## W3Nb [Pm-3m]
PBEsol results
density: 16.24 g/cm³
mean distance to the nearest neighbour: 2.856 Å
lattice constant a: 4.039 Å
mean distance from the Nb site to its 12 nearest neighbours: 2.856 Å

## CsCl-type LiI
PBEsol results
density: 4.021 g/cm³
mean distance to the nearest neighbour: 3.299 Å
lattice constant a: 3.809 Å
shortest distance from Li to another atom: 3.299 Å
experimental value: LiI (Fm-3m): density = 4.08 g/cm³ (298 K, Eu-activated)

## Ti2VB6 [R-3m]
PBEsol results
density: 4.803 g/cm³
mean distance to the nearest neighbour: 1.929 Å
lattice constant a: 5.204 Å
lattice constant c: 9.354 Å
mean distance from Ti to its 12 nearest neighbours: 2.333 Å
mean distance from V to its 12 nearest neighbours: 2.331 Å

## CsCl-type LaIn [Pm-3m]
PBEsol results
density: 7.131 g/cm³
mean distance to the nearest neighbour: 3.373 Å
lattice constant a: 3.895 Å
mean distance from the In site to its 8 nearest neighbours: 3.373 Å
experimental value: a = 3.985 Å (CsCl type, 298 K)